When the (116) surface of InBAs2 [I-42d] is calculated with r²SCAN+rVV10 (remark: may be polar), the surface energy per unit area is 0.97 J m⁻².